With r²SCAN, we obtain for LaSc2O4 (Cmcm, #63) an interband part of Im ε(ω) at a photon energy of 3 eV of 0.60 and an interband part of Im ε(ω) at a photon energy of 5 eV of 0.34.

Calculations on TaW3 (P4/mmm, #123) with r²SCAN yield an interband part of Im ε(ω) at a photon energy of 3 eV of 20 and an interband part of Im ε(ω) at a photon energy of 5 eV of 20.

Calculations on BaCu2Ge2 (P4/nmm, #129) with r²SCAN yield an interband part of Im ε(ω) at a photon energy of 3 eV of 10 and an interband part of Im ε(ω) at a photon energy of 5 eV of 7.1.

Calculations on Fe2WAl (P4/mmm) with r²SCAN yield an interband part of Im ε(ω) at a photon energy of 3 eV of 17 and an interband part of Im ε(ω) at a photon energy of 5 eV of 13.